compound, space group, case, method, remark, result
ordered BeCl1.5I0.5, "Cm, #8", -, PBEsol+D3(BJ), -, formation energy from the elements -1.35 eV/atom
AlPSnS, "P3m1, #156", -, DFT-LDA, without LO-TO splitting, highest phonon wavenumber at q = 0 (without LO–TO splitting) 389 cm⁻¹
Sc3Mn2Ag, "P4/mmm, #123", -, rev-vdW-DF2, -, DOS within ~0.2 eV of E_F 1.133 states/eV per atom; near-E_F spin polarization -63.06 %; largest local magnetic moment (spin contribution) 1.788 μB
LaTiFe2Ge2, "P-3m1, #164", -, r2SCAN meta-GGA, -, DOS within ~0.2 eV of E_F 0.579 states/eV per atom
Ag3SnF7, "R3m, #160", -, BEEF-vdW, doubtful: it includes the strain energy of another functional's geometry, formation energy from the elements -1.75 eV/atom
InBPSb, "P3m1, #156", -, QSGW, -, computed E_gap 1.02 eV
NpAu2Ge2, "I4/mmm, #139", -, GGA-PBEsol, not the ground state, volume 19.3 Å³/atom
MgHg2S3, "Cc, #9", "uniaxially strained by +2.4% along [010], zero transverse strain", PBEsol+D3(BJ), -, energy relative to the unstrained structure 3.589 meV atom⁻¹; axial stress under uniaxial loading (tensile positive) 1.995 GPa